The reaction Cl* + aniline → NHPh* + HCl on surface-chlorinated ($\bar{1}$11)-oriented monoclinic HfO$_2$ carrying 2.3 terminally bound and 6.9 bridge-bonded Cl per nm² (10 Pa gas pressure, 1.31 nm² cell) was studied in transition-state theory on HSE06-D3(BJ)//r²SCAN+rVV10 (remark: not checked against measurements; includes the strain of a crowded layer), where its log10(k$_{des}$/s⁻¹) of the gaseous product at 250 °C equals 12.9.

Within transition-state theory on optB88-vdW//r²SCAN+rVV10, the reaction [C4H10O2Si]H* + Ru(EtCp)2 → [C4H10O2Si]Ru(EtCp)* + EtCpH (Ru(EtCp)2 = bis(ethylcyclopentadienyl)ruthenium) at a full inhibitor layer of butyltrihydroxysilane (bound by Si(nBu)(OH)3 + H* → SiC4H11O2* + H2O; 2.8 per nm²) on amorphous SiO$_2$ with 4.1 OH per 100 Å² of surface (10 Pa gas pressure, 1.45 nm² cell) (remark: not checked against measurements; one patch of a glass that a learned potential made; the slab has a lower form; with estimated vibrations) is found to have a log10(k$_{des}$/s⁻¹) of the gaseous product at 250 °C of 5.0 and a log10 of the reaction probability per surface collision at 250 °C of -14.7.